Computed values

At the TASK level, an O vacancy with added NH near the interface of amorphous Al2O3 on ZnO(11-20) (a-Al$_{2}$O$_{3}$ side of interface 1, d = 0.5 Å) (remark: one site in one model; one charge is only metastable; the glass itself may hold the carrier; the passivant doesn't stay bonded at the defect; the same calculation in HSE06 missed its lab check) shows a +1/0 CTL relative to the ZnO VBM of -0.12 eV.